First-principles data

rammelsbergite (NiAs2) | r²SCAN | DOS within ~0.2 eV of EF: 0.375 states/eV per atom